Formula & Case & Theory & Remark & Result \\
\hline
gaseous C2F5CH2OH & name: 2,2,3,3,3-pentafluoro-1-propanol & r2SCAN-D4//ωB97X-D3(BJ) & - & adiabatic ionization energy 10.43 eV \\
gaseous Nb(SiH3)F3 & name: trifluoro(silyl)niobium & ωB97M-V//ωB97X-D3(BJ) & not checked against measurements; a ground state's spin is unsure & adiabatic ionization energy 7.88 eV \\
gaseous CFBrI2 & name: bromofluorodiiodomethane & ωB97M-V//ωB97X-D3(BJ) & not checked against measurements & adiabatic ionization energy (the cation is rearranged) 9.32 eV; vertical electron affinity 0.91 eV; adiabatic electron affinity 1.76 eV; anion vertical detachment energy 2.67 eV \\
gaseous GaF2(CO) & name: carbonyldifluorogallium & ωB97M-V//ωB97X-D3(BJ) & not checked against measurements & adiabatic ionization energy 8.16 eV \\
gaseous GaMe(StBu) & name: (tert-butanethiolato)(methyl)gallium & ωB97M-V//ωB97X-D3(BJ) & not checked against measurements & adiabatic ionization energy 6.05 eV \\
gaseous C7H8 (SMILES CCC1=CC=C[C]1) & - & ωB97M-V//ωB97X-D3(BJ) & not checked against measurements; a ground state's spin is unsure & adiabatic ionization energy 8.04 eV \\
gaseous GeOBr2 & name: dibromooxogermanium & PBE0-D3(BJ)//ωB97X-D3(BJ) & not checked against measurements & adiabatic ionization energy 9.88 eV; vertical electron affinity 1.36 eV; adiabatic electron affinity 2.68 eV; anion vertical detachment energy 3.72 eV \\
gaseous YF3 & name: yttrium trifluoride & B2GP-PLYP-D3(BJ)//ωB97X-D3(BJ) & this method's mean absolute error is over its lab check's limit & adiabatic ionization energy 12.53 eV \\
gaseous AlMe(StBu) & name: (tert-butanethiolato)(methyl)aluminium & ωB97M-V//ωB97X-D3(BJ) & not checked against measurements & adiabatic ionization energy 5.85 eV \\
gaseous ZnCl(OiPr) & name: chloro(isopropoxo)zinc & PBE0-D3(BJ)//ωB97X-D3(BJ) & not checked against measurements; the ion is at best metastable & adiabatic ionization energy 9.21 eV \\
gaseous SnF4(NCMe) & name: (acetonitrile)tetrafluorotin & B2GP-PLYP-D3(BJ)//ωB97X-D3(BJ) & not checked against measurements & adiabatic ionization energy (the cation is rearranged) 11.10 eV; vertical electron affinity 0.11 eV; adiabatic electron affinity (the anion is in loosely held pieces) 2.23 eV; anion vertical detachment energy (the anion is in loosely held pieces) 4.57 eV \\
gaseous FeOBr & name: bromooxoiron & ωB97M-V//ωB97X-D3(BJ) & not checked against measurements; the double hybrid and the other functionals disagree & adiabatic ionization energy 10.29 eV \\
gaseous CHI3 & name: triiodomethane & r2SCAN-D4//ωB97X-D3(BJ) & not checked against measurements & adiabatic ionization energy (the cation is rearranged) 8.86 eV; vertical electron affinity 1.20 eV; adiabatic electron affinity 1.86 eV; anion vertical detachment energy 2.52 eV \\
gaseous Ru(NMe2) & name: (dimethylamido)ruthenium & PBE0-D3(BJ)//ωB97X-D3(BJ) & not checked against measurements; a ground state's spin is unsure & adiabatic ionization energy 6.66 eV \\
gaseous SF2 & name: sulfur difluoride & CCSD(T)//ωB97X-D3(BJ) & - & adiabatic ionization energy 10.03 eV; adiabatic electron affinity 1.46 eV \\
gaseous GaHF2 & name: difluorohydridogallium & CCSD(T)//ωB97X-D3(BJ) & not checked against measurements & adiabatic ionization energy (the cation is rearranged) 10.20 eV; adiabatic electron affinity 0.93 eV; anion vertical detachment energy 2.13 eV \\